First-principles data

PET-OMat-S (machine-learned potential) gives O6WYbZr (P4mm) a mean atomic volume of 14.2 Å³/atom.
WC gives orthorhombic lanthanum tantalate a calculated minimum direct band gap of 3.330 eV.
DFT-PBEsol gives BaMgO7Te2 (Ama2) (-3% uniaxial strain along [100]) an effective mass of electrons of 1.07 m0.
PET-OMAD-S+D3(BJ) (machine-learned potential) predicts that AlGa2O6Sc (P1) (+0.5% biaxial strain in the (100) plane) has an energy relative to the unstrained structure of 0.371 meV per atom and a direction-averaged in-plane stress σip (positive for tension) of 1.101 GPa.
GLLB-SC gives cubic SZO (remark: doubtful) a harmonic mean of the directional hole effective masses of 1.614 m0.
r²SCAN+D4 predicts that trigonal tellurium (-1.5% biaxial strain in the (10-10) plane) has a min. optical phonon freq. at Γ (imag. as negative) of 87.66 cm⁻¹.
DFT-PBEsol gives C5Ti8 (R-3m) an electronic density of states near the Fermi level (within about 0.4 eV) of 0.508 states/eV per atom.
HSE06@PBE predicts that AlB5N6 (R3) (at 4 GPa) has a calculated band gap of 6.58 eV.
BLYP predicts that ordered Nb0.5Ta0.5O2 (I-4m2) has an electronic density of states near the Fermi level (within about 0.2 eV) of 0.256 states/eV per atom.
GW (G₀W₀@PBE) predicts that CuPt-ordered Ga0.5Al0.5As has a calculated minimum direct band gap of 1.681 eV.
PBE+D3(BJ) predicts that TaMo2ReS8 (Pmm2) has a calculated band gap of 0.56 eV.
PBE+D3(BJ) gives AlBN2 (P-3m1) (at 0.5 GPa) a relative change in volume ΔV/V0 of -2.088 %.
DFT (r2SCAN) gives ordered Ge0.25Si0.75O2 (P3) (at 6 GPa) a relative change in volume ΔV/V0 of -11.21 %.
SevenNet-0 (machine-learned potential) gives O6SnTiZn2 (R3) a formation energy from the elements of -1.96 eV atom⁻¹.
SevenNet-0 (machine-learned potential) predicts that Mg2CdZnTe4 (P3m1) (P3m1 order with 10% unlike pairs) has a formation energy from the elements of -0.69 eV atom⁻¹.
HSE06@PBE gives ordered Ge0.5Si0.5O2 (Cmmm) (+1% biaxial strain in the (001) plane) a calculated band gap of 4.91 eV.